Compound, Theory, Remark, Result
non-crystalline Hf0.84Zr0.11Al0.05Ox, r2SCAN+rVV10, a learned potential made the glass, density 8.859 g/cm³; Young's modulus 144 GPa; mean coordination of the cations 6.43; mean bond length 2.101 Å; formation energy -3.70 eV/atom
amorphous Ga36In33Sn31 oxide, r²SCAN, a learned potential made the glass, static dielectric constant 14.7
non-crystalline Si0.7Mg0.3Ox, r2SCAN with HSE06's shift, a learned potential made the glass, calculated Tauc gap 6.31 eV; refractive index at 633 nm 1.542
non-crystalline Zn0.75Al0.25Ox, r2SCAN+rVV10, a learned potential made the glass, density 4.854 g/cm³; Young's modulus 92.1 GPa; mean coordination of the cations 4.15; mean bond length 1.932 Å; formation energy -2.03 eV/atom
non-crystalline Ge0.5Ba0.38Nb0.12Ox, r²SCAN, a learned potential made the glass, static dielectric constant 11.1
non-crystalline Ta0.75Zr0.19Nb0.06Ox, r2SCAN+rVV10, a learned potential made the glass, density 6.879 g/cm³; Young's modulus 93.3 GPa; mean coordination of the cations 5.75; mean bond length 1.994 Å; formation energy -3.12 eV/atom
non-crystalline B0.62Ba0.33Si0.05Ox, r2SCAN+rVV10, a learned potential made the glass, mean bond length 2.192 Å; formation energy -2.85 eV/atom
non-crystalline Sn0.63Ga0.14W0.14Si0.09Ox, r²SCAN, a learned potential made the glass, static dielectric constant 12.7
non-crystalline HfTiOx (Hf:Ti = 72:28), r²SCAN, a learned potential made the glass, static dielectric constant 21.2
non-crystalline Se0.72Ge0.28, r2SCAN with HSE06's shift, "a learned potential made the glass; this method failed a lab check: Tauc gap, between like materials", calculated Tauc gap 1.76 eV
"non-crystalline silicon-nitrogen (81 at.% Si and 19 at.% N, 2.563 g/cc)", r2SCAN with HSE06's shift, a learned potential made the glass; this method failed a lab check: refractive index, refractive index at 633 nm 3.918
"non-crystalline zinc gallium indium oxide (Ga/(Zn+Ga+In) = 0.28, In/(Zn+Ga+In) = 0.06)", r2SCAN+rVV10, a learned potential made the glass, density 5.520 g/cm³; Young's modulus 97.6 GPa; mean coordination of the cations 4.35; mean bond length 1.974 Å; formation energy -1.70 eV/atom
non-crystalline In0.68Sn0.24Zr0.08Ox, r2SCAN with HSE06's shift, a learned potential made the glass, refractive index at 633 nm 2.114
amorphous Ge26Te49S25, r2SCAN+rVV10, a learned potential made the glass, density 4.618 g/cm³; Young's modulus 20.7 GPa; mean coordination 2.59; mean bond length 2.513 Å; formation energy -0.0618 eV/atom
non-crystalline Si0.78B0.22Ox, r2SCAN with HSE06's shift, a learned potential made the glass, calculated Tauc gap 8.46 eV; refractive index at 633 nm 1.451
non-crystalline Ge0.5Te0.33Se0.17, r2SCAN+rVV10, a learned potential made the glass, density 5.328 g/cm³; Young's modulus 31.0 GPa; mean coordination 3.01; mean bond length 2.635 Å; formation energy 0.00614 eV/atom
amorphous Zn39In31Zr30 oxide, r2SCAN with HSE06's shift, a learned potential made the glass, refractive index at 633 nm 2.082
non-crystalline In0.62Mg0.29Ga0.09Ox, r2SCAN with HSE06's shift, a learned potential made the glass, refractive index at 633 nm 2.013
"non-crystalline silicon-boron-carbon (18 at.% Si, 67 at.% B and 15 at.% C, 2.455 g/cc)", r2SCAN+rVV10, a learned potential made the glass, Young's modulus 251 GPa; mean coordination 4.98; mean bond length 1.842 Å; formation energy 0.297 eV/atom; pressure -3.6 GPa
non-crystalline Si0.5Mg0.34Al0.16Ox, r2SCAN with HSE06's shift, a learned potential made the glass, calculated Tauc gap 5.93 eV; refractive index at 633 nm 1.576
non-crystalline zirconium hafnium oxynitride (Zr0.57Hf0.43O1.021N0.653), r²SCAN, a learned potential made the glass, static dielectric constant 26.7
amorphous Hf70Al30 oxynitride with 32% N, r2SCAN with HSE06's shift, a learned potential made the glass, calculated Tauc gap 3.62 eV; refractive index at 633 nm 2.235
non-crystalline Ge0.4Te0.384Se0.216, HSE, a learned potential made the glass, calculated gap without tail states 1.42 eV
non-crystalline Zn0.38Ti0.05Te0.57Ox, r2SCAN with HSE06's shift, a learned potential made the glass, calculated Tauc gap 3.83 eV; refractive index at 633 nm 2.103
amorphous Al50Sc30Si20 oxide, HSE, a learned potential made the glass, calculated gap with tail states 5.59 eV
non-crystalline zirconium aluminum scandium oxynitride (Zr0.81Al0.13Sc0.06O0.762N0.762), r2SCAN with HSE06's shift, a learned potential made the glass, calculated Tauc gap 3.04 eV; refractive index at 633 nm 2.545
non-crystalline Ta0.66Zr0.34Ox, r2SCAN with HSE06's shift, a learned potential made the glass, calculated Tauc gap 4.80 eV; refractive index at 633 nm 2.161
amorphous Ta65La35 oxide, r2SCAN with HSE06's shift, a learned potential made the glass, calculated Tauc gap 5.00 eV; refractive index at 633 nm 2.047
a-Al31.3Hf11.6O30.8N26.3, r2SCAN+rVV10, a learned potential made the glass, density 5.448 g/cm³; Young's modulus 177 GPa; mean coordination of the cations 4.66; mean bond length 1.946 Å; formation energy -2.41 eV/atom
non-crystalline Se0.73Ge0.21Si0.06, r2SCAN+rVV10, a learned potential made the glass, density 3.957 g/cm³; Young's modulus 13.0 GPa; mean coordination 2.55; mean bond length 2.359 Å; formation energy -0.193 eV/atom
non-crystalline hafnium strontium silicon oxynitride (Hf0.58Sr0.23Si0.19O1.615N0.103), r2SCAN+rVV10, a learned potential made the glass, density 6.894 g/cm³; Young's modulus 102 GPa; mean coordination of the cations 5.80; mean bond length 2.167 Å; formation energy -3.39 eV/atom
non-crystalline Ga0.41Sn0.34Zn0.25Ox, r2SCAN with HSE06's shift, a learned potential made the glass, refractive index at 633 nm 1.989